First-principles data

PBE predicts that a trigonal PtCuSn2(11-20) slab (#164) (6.2 Å film) (remark: doubtful: it includes the strain energy of another functional's geometry) has a surface energy of 1.08 J/m².
PBE gives a trigonal WSiC2(11-20) slab (#156) (6.2 Å film) (remark: doubtful: it includes the strain energy of another functional's geometry) a surface energy of 2.04 J/m².
PBE predicts that a rock-salt YS(001) slab (#225) (16.6 Å film) has a surface energy of 0.54 J/m².
PET-MAD-S 1.6 (machine-learned potential) gives an orthorhombic Sc2InN3(001) slab (#71) (4.8 Å film) a surface energy of 3.26 J/m².